Formula  Space group  System  Theory  Remark  Defect formation enthalpy ΔHf [eV]
rhombohedral Al7P4Sb3  R3  V_Al^× center (site 1 of 3), 42-atom cell, chemical potentials of the pure elements  rVV10  doubtful: it includes the strain energy of another functional's geometry  4.16
monoclinic Ga6NPAs4  Cm  As_Ga^× center (site 4 of 6), 36-atom cell, chemical potentials of the pure elements  HSE06  doubtful: it includes the strain energy of another functional's geometry  1.60
hexagonal Ga2CuMg6  P-62m  V_Ga^× center, 27-atom cell, chemical potentials of the pure elements  PBEsol  doubtful  0.88
triclinic Pd8As2P  P-1  V_Pd^× center (11-fold site), 33-atom cell, chemical potentials of the pure elements  HSE06  doubtful: it includes the strain energy of another functional's geometry  0.78
monoclinic ordered Cd0.6Hg0.4Te  Cm  V_Cd^× center (site 2 of 3), 30-atom cell, chemical potentials of the pure elements  r²SCAN  doubtful  2.54
monoclinic AcCN2F  P2_1/m  C_i^× center, 40-atom cell, chemical potentials of the pure elements  r²SCAN  -  4.14
orthorhombic In2RhMg  Cmcm  Mg_Rh^× center, 24-atom cell, chemical potentials of the pure elements  HSE06  doubtful: it includes the strain energy of another functional's geometry  2.12
trigonal Cd2PbSTe2  P3m1  V_S^× center, 24-atom cell, chemical potentials of the pure elements  PET-OMat-S (machine-learned potential)  -  1.91